First-principles data

* In7P3Sb4 in Imm2, +0.5% uniaxial strain along [100]: DFT (PBE) average volume per atom 32.0 Å³ per atom
* Ge3SiO8 in P2, -0.75% biaxial strain in the (100) plane: HSE06@PBE computed min. direct gap 4.588 eV
* monoclinic ordered In0.5Ga0.5As0.25P0.25Sb0.5 in Pm: PET-OMat-S+D3(BJ) (machine-learned potential) average volume per atom 28.0 Å³ per atom
* cubic SiNi3 in Pm-3m: DFT-LDA average Fermi velocity 1.693 10⁵ m/s
* hexagonal Li6NAs in P-6m2: SCAN me* 0.31 m_e
* rhombohedral NiZnTi2O6 in R3, -1% [1-100] uniaxial strain: rigid-ion Morse (force field) average volume per atom 10.3 Å³ per atom
* trigonal MoSeTe in P3m1, +1.5% (0001) biaxial strain, out-of-plane dimension fixed: PET-OMat-S+D3(BJ) (machine-learned potential) elastic strain energy 5.588 meV atom⁻¹, ⟨σ∥⟩ (tension positive) 2.637 GPa
* tetragonal Pb2ZnF6 in I4/mmm, under 7.5 GPa pressure: r2SCAN+rVV10 average volume per atom 12.5 Å³ per atom